Simulation summary

TaNb₉C₅ (#156), B dopant on a C site (site 2 of 5), 6.67% B | DFT (PBEsol) | DOS within ~0.4 eV of EF: 0.524 states/eV per atom
(100) Ag₂GeTe₃ surface (#44), 8.9 Å film | optB88-vdW | electron affinity: 4.5 eV
HfPd₃Ga₂ (#164), Li dopant on a Pd site (next to 7 Ga, 1 Hf and 6 Pd), 1 in 18 | DFT (PBEsol) | substitution energy: 0.5 eV
Pb2Sn2Se3Te (Pmmm), neutral Te-on-Sn antisite, 32-atom cell | r2SCAN meta-GGA | average outward breathing displacement of the defect's nearest neighbours: 0.165 Å | largest displacement of a host atom: 0.335 Å